HSE06 predicts that Nb substituting for Ta (site 3 of 3) in VTaC2 (P3) (1 in 9) has an electronic DOS in a window of about ±0.4 eV centered on the Fermi energy of 0.346 states/eV per atom.
HISS predicts that a neutral Mo-on-Zr antisite (site 2 of 2) in Zr3TiMo2N6 (P-1) (36-atom cell) has an electronic DOS in a window of about ±0.4 eV centered on the Fermi energy of 0.243 states/eV per atom.